Simulation summary

| Formula | System | Method | Remark | Result |
|---|---|---|---|---|
| a-Ga-Zn-O (cation ratio Ga:Zn = 5:1) | O atom (neighbours Ga at 1.81 Å (which has 3 O), Ga at 1.82 Å (4 O), Zn at 2.05 Å (5 O); 3.06 Å from the defect) at an O vacancy holding one H (charge 0; as H on metal; the missing O was bonded to 2 Ga and 1 Zn; nearest metals Ga at 1.6 Å, Ga at 1.9 Å, Zn at 2.3 Å, Ga at 3.0 Å and Ga at 3.3 Å) | r²SCAN | a learned potential made the glass; this form is never the stable one in HSE06 | net s spin on the atom (in its PAW sphere) 0.003 electrons; net p spin on the atom (in its PAW sphere) 0.056 electrons |
| InGaZnO<sub>4</sub> (amorphous, low density, 5.53 g/cm³) | Zn atom (neighbours O at 1.94 and 1.97 Å; H at 1.64 Å; nearest metal Zn at 2.45 Å; 1.45 Å from the defect) at an O vacancy holding one H (charge 0; as H on metal; the missing O was bonded to 1 In and 2 Zn; nearest metals Zn at 1.5 Å, Zn at 2.2 Å, In at 2.3 Å, Ga at 3.0 Å and Zn at 3.4 Å) | LAK on r²SCAN geometries | a learned potential made the glass; it may ionize in a larger cell; this form is never the stable one in HSE06 | net s spin on the atom (in its PAW sphere) 0.035 electrons; net p spin on the atom (in its PAW sphere) 0.060 electrons; net d spin on the atom (in its PAW sphere) 0.016 electrons |